First-principles data

double perovskite TaLaCa2O6 by MACE-MPA-0+D3(BJ) (machine-learned potential) → mean atomic volume 14.0 Å3/atom
rhombohedral ordered TiPtGe0.5Si0.5 (space group R3m), -2.25% [0001] uniaxial strain by r2SCAN → ΔE vs. the undeformed cell 6.788 meV atom⁻¹, uniaxial tensile stress (negative in compression) -5.584 GPa
monoclinic BaAlGaO4 (barium aluminum gallium oxide) (space group Cc) by PBEsol → electron effective mass m* 0.40 m0
CrGa4 (space group Im-3m) by SCAN → mean atomic volume 17.4 Å3/atom
cubic Hf-Cu-Al compound HfCu4Al (space group F-43m) by MACE-MPA-0 (machine-learned potential) → bulk modulus B_0 139 GPa
tetragonal ordered LaRuSi0.25Ge0.75 (space group I4mm) by HISS → mean atomic volume 22.0 Å3/atom
trigonal Hf2N2Se (space group P-3m1) by PBEsol → formation enthalpy -1.73 eV atom⁻¹
orthorhombic B2NP (space group Pmn21), -1.5% [010] uniaxial strain by r²SCAN0 → calculated energy gap 2.20 eV
tetragonal SrMnCuP2 (strontium manganese copper phosphide) (space group I-4m2) by LDA (remark: not the ground state) → D(E) averaged from about 0.2 eV below to about 0.2 eV above E_F 0.781 states/eV per atom, electron spin polarization in an energy window around E_F -26.09 %, max. atomic spin moment m_s 2.565 Bohr magnetons
TaGa (space group Cmcm) by PBEsol → lowest optical-branch frequency at the BZ center (negative for an imaginary mode) 78.83 1/cm, e-ph coupling constant 0.219, electronic mean free path ℓ at 300 K 14.00 nm
rhombohedral Cd-Zn-Al compound Cd2Zn3Al (space group R-3m) by r²SCAN+D3(BJ) → D(E) averaged from about 0.2 eV below to about 0.2 eV above E_F 0.286 states/eV per atom
orthorhombic MgCd2Te3 (magnesium cadmium telluride) (space group Cmc21), -0.75% [001] uniaxial strain by PBEsol (remark: doubtful) → mean clamped-ion dielectric constant 7.301, mean long-wavelength refractive index 2.702